When the product-side complex on the gas-phase ligand-exchange pathway from CoCl<sub>2</sub> + Al(C<sub>2</sub>H<sub>5</sub>)<sub>3</sub> to Co(C<sub>2</sub>H<sub>5</sub>)Cl + Al(C<sub>2</sub>H<sub>5</sub>)<sub>2</sub>Cl (quartet PES) is calculated with PW6B95-D3(BJ)//ωB97X-D3(BJ) (remark: not checked against measurements), the relative enthalpy at 298 K (vs. separated reactants) is -171.5 kJ mol⁻¹.
We ran ωB97M-V//ωB97X-D3(BJ) on the reactant complex of the gas-phase silylation Hf(N(CH3)2)3Cp + SiH4 → Hf(N(CH3)2)2(SiH3)Cp + HN(CH3)2 (singlet spin state) (remark: not checked against measurements) and found that its relative enthalpy at 298 K (vs. separated reactants) is -5.7 kJ mol⁻¹.
We ran r2SCAN-D4//ωB97X-D3(BJ) on the reactant adduct in the vapor-phase ligand-exchange step GaH<sub>2</sub>(CH<sub>3</sub>) + AlH<sub>3</sub> → GaH<sub>3</sub> + AlH<sub>2</sub>(CH<sub>3</sub>) (singlet spin state) (remark: not checked against measurements) and found that its relative enthalpy at 298 K (vs. separated reactants) is -139.9 kJ mol⁻¹.
We ran PBE0-D3(BJ)//ωB97X-D3(BJ) on the prereaction complex for gas-phase formation of RhCl4F2 and HF from RhCl3F3 and HCl by protonolysis (S = 3/2) (remark: not checked against measurements; a ground state's spin is unsure; a species has a lower, rearranged form) and found that its relative enthalpy at 298 K (vs. separated reactants) is -66.3 kJ mol⁻¹.
When the reactant complex of the gas-phase protolysis Sn(N(CH<sub>3</sub>)<sub>2</sub>)4 + CH<sub>3</sub>OH → Sn(N(CH<sub>3</sub>)<sub>2</sub>)3(CH<sub>3</sub>O) + HN(CH<sub>3</sub>)<sub>2</sub> (singlet spin state) is calculated with PBE0-D3(BJ)//ωB97X-D3(BJ) (remark: not checked against measurements), the relative enthalpy at 298 K (vs. separated reactants) is -33.0 kJ mol⁻¹.
When the pre-reactive complex of the abstraction WF<sub>6</sub> + GeH<sub>3</sub> → WF<sub>5</sub> + GeH<sub>3</sub>F in the gas phase (spin doublet) is calculated with PW6B95-D3(BJ)//ωB97X-D3(BJ) (remark: not checked against measurements; strong spin-orbit coupling is left out), the relative enthalpy at 298 K (vs. separated reactants) is -3.4 kJ mol⁻¹.
When the reactant complex of the gas-phase protolysis InF3 + CH3SH → In(CH3S)F2 + HF (singlet) is calculated with PBE0-D3(BJ)//ωB97X-D3(BJ) (remark: not checked against measurements), the relative enthalpy at 298 K (vs. separated reactants) is -105.6 kJ mol⁻¹.
We ran PW6B95-D3(BJ)//ωB97X-D3(BJ) on the post-reaction complex of the gas-phase protolysis MoH(O)<sub>2</sub>Br + H<sub>2</sub> → MoH<sub>2</sub>(O)<sub>2</sub> + HBr (singlet spin state) (remark: not checked against measurements) and found that its relative enthalpy at 298 K (vs. separated reactants) is 112.7 kJ mol⁻¹.
We ran r2SCAN-D4//ωB97X-D3(BJ) on an intermediate of the gas-phase reaction Ru(EtCp)(dmpd) + Si(NH2)4 → Ru(dmpd)(NH2) + Si(NH2)3(cyclo[C(CH2CH3)CHCHCHCH]) (singlet, with both the old and the new bonds; second reactant: a molecular model of an amino group; surface modeled: silicon nitride; dmpd: 2,4-dimethylpentadienyl) (remark: not checked against measurements) and found that its relative enthalpy at 298 K (vs. separated reactants) is 145.3 kJ mol⁻¹.
We ran ωB97M-V//ωB97X-D3(BJ) on the product complex of the gas-phase ligand exchange Ru(acac)2(CO)2 + AlH3 → RuH(acac)(CO)2 + AlH2(acac) (singlet; acac: acetylacetonate) (remark: not checked against measurements) and found that its relative enthalpy at 298 K (vs. separated reactants) is -307.6 kJ mol⁻¹.
When the entrance-channel complex of gas-phase protonolysis, MoOCl3 + (CH3)2NNH2 → MoO(CH3N(CH3)NH)Cl2 + HCl (S = 1/2) is calculated with r2SCAN-D4//ωB97X-D3(BJ) (remark: not checked against measurements), the relative enthalpy at 298 K (vs. separated reactants) is -129.4 kJ mol⁻¹.
When the product-side complex on the gas-phase ligand-exchange pathway from MoBr<sub>4</sub> + SiH<sub>2</sub>I<sub>2</sub> to MoBr<sub>3</sub>I + SiH<sub>2</sub>BrI (S = 1) is calculated with ωB97M-V//ωB97X-D3(BJ) (remark: not checked against measurements), the relative enthalpy at 298 K (vs. separated reactants) is -21.6 kJ mol⁻¹.
We ran r2SCAN-D4//ωB97X-D3(BJ) on the product-side complex on the gas-phase ligand-exchange pathway from GaF<sub>3</sub> + SiCl<sub>4</sub> to GaClF<sub>2</sub> + SiCl<sub>3</sub>F (singlet spin state) (remark: not checked against measurements) and found that its relative enthalpy at 298 K (vs. separated reactants) is -126.5 kJ mol⁻¹.
We ran ωB97M-V//ωB97X-D3(BJ) on the reactant adduct in the vapor-phase ligand-exchange step ReF<sub>6</sub> + AlI<sub>3</sub> → ReF<sub>5</sub>I + AlFI<sub>2</sub> (spin doublet) (remark: not checked against measurements; strong spin-orbit coupling is left out) and found that its relative enthalpy at 298 K (vs. separated reactants) is -36.3 kJ mol⁻¹.
We ran PBE0-D3(BJ)//ωB97X-D3(BJ) on the reactant complex of the gas-phase ligand exchange MoHCp(CO)3 + Al(CH3)3 → MoH(CH3)(CO)3 + Al(CH3)2Cp (singlet spin state) (remark: not checked against measurements) and found that its relative enthalpy at 298 K (vs. separated reactants) is -37.6 kJ mol⁻¹.
We ran PBE0-D3(BJ)//ωB97X-D3(BJ) on the product-side complex on the gas-phase ligand-exchange pathway from SiHCl<sub>2</sub>CH<sub>3</sub> + Al(CH<sub>3</sub>)<sub>3</sub> to SiCl<sub>2</sub>(CH<sub>3</sub>)<sub>2</sub> + AlH(CH<sub>3</sub>)<sub>2</sub> (singlet spin state) (remark: not checked against measurements) and found that its relative enthalpy at 298 K (vs. separated reactants) is -53.0 kJ mol⁻¹.
When the product complex of the gas-phase protolysis Pt(MeCp)(CH3)3 + CH3C(O)OH → Pt(CH3C(O)O)(CH3)3 + MeCpH (singlet; MeCpH: 1-methylcyclopentadiene) is calculated with PBE0-D3(BJ)//ωB97X-D3(BJ) (remark: not checked against measurements), the relative enthalpy at 298 K (vs. separated reactants) is -22.7 kJ mol⁻¹.
We ran ωB97M-V//ωB97X-D3(BJ) on the initial complex formed between RhCl3 and N2H4 in the gas phase before the oxidative-addition step that yields Rh(NH2)2Cl3 (S = 0) (remark: not checked against measurements; a ground state's spin is unsure) and found that its relative enthalpy at 298 K (vs. separated reactants) is -184.8 kJ mol⁻¹.
We ran PW6B95-D3(BJ)//ωB97X-D3(BJ) on the pre-reactive complex for the protonolysis reaction RuOF<sub>4</sub> + CH<sub>3</sub>OH → RuO(CH<sub>3</sub>O)F<sub>3</sub> + HF in the gas phase (singlet spin state) (remark: not checked against measurements) and found that its relative enthalpy at 298 K (vs. separated reactants) is -57.8 kJ mol⁻¹.
We ran PBE0-D3(BJ)//ωB97X-D3(BJ) on an intermediate of the gas-phase protolysis WH2Cp2 + PH3 → WH2(PH2)Cp + CpH (S = 0, has the new W–P bond and the W–C bond to be cleaved, lacks the other reacting bonds) (remark: not checked against measurements) and found that its relative enthalpy at 298 K (vs. separated reactants) is 127.4 kJ mol⁻¹.
We ran ωB97M-V//ωB97X-D3(BJ) on the pre-reactive complex for the protonolysis reaction Mo(NH<sub>2</sub>)<sub>2</sub>Cl<sub>3</sub> + NH<sub>3</sub> → Mo(NH<sub>2</sub>)<sub>3</sub>Cl<sub>2</sub> + HCl in the gas phase (spin doublet) (remark: not checked against measurements) and found that its relative enthalpy at 298 K (vs. separated reactants) is -90.8 kJ mol⁻¹.
We ran PBE0-D3(BJ)//ωB97X-D3(BJ) on the reactant adduct in the vapor-phase ligand-exchange step Zr(C<sub>2</sub>H<sub>5</sub>)F<sub>3</sub> + Zn(C<sub>2</sub>H<sub>5</sub>)<sub>2</sub> → Zr(C<sub>2</sub>H<sub>5</sub>)<sub>2</sub>F<sub>2</sub> + Zn(C<sub>2</sub>H<sub>5</sub>)F (singlet spin state) (remark: not checked against measurements) and found that its relative enthalpy at 298 K (vs. separated reactants) is -15.0 kJ mol⁻¹.
When the reactant complex of the gas-phase protolysis TiF4 + CH3SH → Ti(CH3S)F3 + HF (singlet) is calculated with ωB97M-V//ωB97X-D3(BJ) (remark: not checked against measurements), the relative enthalpy at 298 K (vs. separated reactants) is -35.0 kJ mol⁻¹.
We ran r2SCAN-D4//ωB97X-D3(BJ) on the reactant complex of the gas-phase insertion Ti(CH3)2Cp2 + SiCl2 → Ti(SiCl2CH3)(CH3)Cp2 (singlet) (remark: not checked against measurements) and found that its relative enthalpy at 298 K (vs. separated reactants) is -48.2 kJ mol⁻¹.
We ran ωB97M-V//ωB97X-D3(BJ) on the gas-phase complex formed between HfI4 and (CH3)2NNH2 before protolysis releases HI and leaves Hf(CH3N(CH3)NH)I3 (S = 0) (remark: not checked against measurements) and found that its relative enthalpy at 298 K (vs. separated reactants) is -106.3 kJ mol⁻¹.
We ran PW6B95-D3(BJ)//ωB97X-D3(BJ) on the product-side complex on the gas-phase ligand-exchange pathway from ReCl<sub>5</sub> + AlH(CH<sub>3</sub>)<sub>2</sub> to ReHCl<sub>4</sub> + Al(CH<sub>3</sub>)<sub>2</sub>Cl (S = 1) (remark: not checked against measurements; strong spin-orbit coupling is left out) and found that its relative enthalpy at 298 K (vs. separated reactants) is -214.7 kJ mol⁻¹.
When the reactant complex of the gas-phase ligand exchange MoF5 + SiH2I2 → MoF4I + SiH2FI (doublet) is calculated with PBE0-D3(BJ)//ωB97X-D3(BJ) (remark: not checked against measurements), the relative enthalpy at 298 K (vs. separated reactants) is -31.1 kJ mol⁻¹.
When the reactant complex of the gas-phase abstraction Rh(EtCp)(CO)2 + O → Rh(cyclo[C(CH2CH2)CHCHCHCH])(CO)2 + OH (S = 1) is calculated with PBE0-D3(BJ)//ωB97X-D3(BJ) (remark: not checked against measurements), the relative enthalpy at 298 K (vs. separated reactants) is -59.4 kJ mol⁻¹.
When the post-reaction complex of the gas-phase protolysis NiCl<sub>2</sub> + HBr → NiBrCl + HCl (S = 1) is calculated with r2SCAN-D4//ωB97X-D3(BJ) (remark: not checked against measurements), the relative enthalpy at 298 K (vs. separated reactants) is -48.2 kJ mol⁻¹.
When the product complex for the gas-phase abstraction reaction Zn(CH<sub>3</sub>)<sub>2</sub> + O → Zn(CH<sub>2</sub>)(CH<sub>3</sub>) + OH (S = 1) is calculated with r2SCAN-D4//ωB97X-D3(BJ) (remark: not checked against measurements; a structure keeps a stray imaginary mode), the relative enthalpy at 298 K (vs. separated reactants) is -179.3 kJ mol⁻¹.
We ran ωB97M-V//ωB97X-D3(BJ) on the product complex of the gas-phase ligand exchange MoCp2Cl2 + Si2H6 → MoHCp2Cl + SiH3SiH2Cl (singlet spin state) (remark: not checked against measurements) and found that its relative enthalpy at 298 K (vs. separated reactants) is -69.6 kJ mol⁻¹.
When the product-side complex on the gas-phase ligand-exchange pathway from Nb(CH<sub>3</sub>)Cl<sub>4</sub> + Al(CH<sub>3</sub>)<sub>3</sub> to Nb(CH<sub>3</sub>)<sub>2</sub>Cl<sub>3</sub> + Al(CH<sub>3</sub>)<sub>2</sub>Cl (singlet spin state) is calculated with ωB97M-V//ωB97X-D3(BJ) (remark: not checked against measurements), the relative enthalpy at 298 K (vs. separated reactants) is -116.7 kJ mol⁻¹.